First-principles data

Formula, Space group, Case, Theory, Remark, Result
TiReS2Se2, P-6m2, on the lattice of NbReS2Se2, rev-vdW-DF2, -, mean nearest-neighbor separation 2.478 Å; average nearest-neighbor distance at the 6-coordinate Ti site 2.541 Å
PtSeTe, -, "sheet, in-plane ε_xx = ε_yy = +1%", PBE+D3(BJ), -, mean nearest-neighbor separation 2.618 Å; separation of the outermost nuclei along the surface normal 12.58 Å; shortest Pt nearest-neighbour distance 2.599 Å; longest Pt bond length in the first coordination shell 2.655 Å
Fe3Pt2Ni7, Pmmm, on the lattice of Fe3Co2Ni7, DFT-PBE, -, mean nearest-neighbor separation 2.461 Å; average nearest-neighbor distance at the 12-coordinate Pt site 2.527 Å
GeSb₂Se₂Te₂, "R3m, No. 160", "uniaxial ε_[112̄0] = +2%, ε_⊥ = 0", rev-vdW-DF2, -, mean nearest-neighbor separation 2.877 Å; shortest Te nearest-neighbour distance 2.817 Å; longest Te bond length in the first coordination shell 3.200 Å
Pb₂HfTiO₆, "Pmm2, No. 25", "(001) biaxial strain, ε_∥ = +2.4%, ε_⊥ = 0", DFT-PBEsol, -, mean nearest-neighbor separation 2.054 Å; shortest Hf nearest-neighbour distance 1.994 Å; longest Hf bond length in the first coordination shell 2.202 Å
Au3Ag4In5, Cm, "-2.25% biaxial strain in the (010) plane, other dimensions held", DFT-r2SCAN, -, mean nearest-neighbor separation 2.772 Å; shortest Au nearest-neighbour distance 2.692 Å; longest Au bond length in the first coordination shell 3.003 Å
EuMnO₂, "R3̄m, No. 166", "(0001) biaxial strain, ε_∥ = +2%, ε_⊥ = 0", DFT-PBE, not the ground state, mean nearest-neighbor separation 2.387 Å; shortest O nearest-neighbour distance 2.354 Å; longest O bond length in the first coordination shell 2.488 Å
AlTaSe4, P-6m2, on the lattice of AlTaS4, PBE+D3(BJ), -, mean nearest-neighbor separation 2.506 Å; average nearest-neighbor distance at the 3-coordinate Se site 2.506 Å
HfTaSi₄, "F222, No. 22", "[100], [010] shear strain component = +1.2%", DFT-PBE, -, mean nearest-neighbor separation 2.594 Å; shortest Si nearest-neighbour distance 2.566 Å; longest Si bond length in the first coordination shell 3.320 Å
SrTi2B2O7, R32, on the lattice of SrAl2B2O7, DFT-r2SCAN, -, mean nearest-neighbor separation 1.545 Å; average nearest-neighbor distance at the 4-coordinate Ti site 1.878 Å
ReNCl4, I4, "+2.4% uniaxial strain along [001], other dimensions held", r²SCAN+rVV10, -, mean nearest-neighbor separation 2.086 Å; shortest Re nearest-neighbour distance 1.672 Å; longest Re bond length in the first coordination shell 1.672 Å
Pt₃PdGeSi₃, "Pm, No. 6", "(100) biaxial strain, ε_∥ = +4.5%, ε_⊥ = 0", DFT-PBEsol, -, mean nearest-neighbor separation 2.457 Å; shortest Pd nearest-neighbour distance 2.457 Å; longest Pd bond length in the first coordination shell 3.161 Å